Simulation summary

[rev-vdW-DF2] H-covered Si(001)-2×1, band of the Si-H stretch of SiH bonded to three Si (one mode per cell) at the reacting site after the step BH3(g) + H* → BH2* + H2(g) (at a surface Ge atom next to Si), 2.4 nm² cell (remark: not checked against measurements; the product may have lower forms): IR intensity per cell with the field normal to the surface = 10 km/mol
[PBEsol] hydroxylated α-cristobalite SiO2(101) (single silanols, 4.9 OH/nm²), band of the O-H stretch of weakly hydrogen-bonded OH bonded to Si (2 modes per cell) at the reacting site before the step O-H* + HfCl4 → O-HfCl3* + HCl, slab model with a cell area of 1.6 nm² (remark: not checked against measurements; rough, from few k-points): IIR per cell (in-plane, x + y) = 1100 km/mol